NbLu₂PO₈ in P-42m was studied in r2SCAN+D3(BJ) (remark: doubtful: the cell and its end members may not have kept one structure), where its LuPO₄–LuNbO₄ mixing energy (P4/nbm endmembers as reference) equals 24.84 meV per atom.